- Mn2AuC (P63/mmc), neutral Au vacancy, 32-atom cell: r²SCAN+rVV10 N(E) within ~0.4 eV of EF 0.392 states/eV per atom, spin polarization near the Fermi level -45.51 %, total magnetic moment per cell 45.64 Bohr magnetons, largest single-site spin moment (m_max) 2.944 Bohr magnetons
- VMo2TaS8 (Imm2), neutral Ta-on-Mo antisite, 24-atom cell: HSE06+D3(BJ) N(E) within ~0.4 eV of EF 0.134 states/eV per atom, spin polarization near the Fermi level 2.86 %, total magnetic moment per cell 4.005 Bohr magnetons, largest single-site spin moment (m_max) 1.438 Bohr magnetons
- Ti3AlC (R-3m), Tl substituting for Al, 1 in 7: DFT-PBEsol N(E) within ~0.4 eV of EF 0.675 states/eV per atom
- ZnPbTi4N2 (P-6m2), O substituting for N, 12.5% O: DFT-HSE06 N(E) within ~0.4 eV of EF 0.440 states/eV per atom
- tetragonal La₄Mg₃Ge (#123): r²SCAN+SOC N(E) within ~0.4 eV of EF 0.905 states/eV per atom
- monoclinic VHf₃S₄Se₄ (#6), P at the Se position (site 3 of 4), 12.5% P-doped: rVV10 N(E) within ~0.4 eV of EF 0.284 states/eV per atom, spin polarization near the Fermi level 47.86 %, total magnetic moment per cell 1.068 Bohr magnetons, largest single-site spin moment (m_max) 0.670 Bohr magnetons
- trigonal NiPdGe (#157), Sn at the Ge position (next to 6 Ni and 3 Pd), site fraction 1/9: DFT-PBEsol N(E) within ~0.4 eV of EF 0.331 states/eV per atom
- ScAgZn2 (F-43m), neutral Zn vacancy (next to 4 Sc and 4 Zn), 32-atom cell: DFT-HSE06 N(E) within ~0.4 eV of EF 0.368 states/eV per atom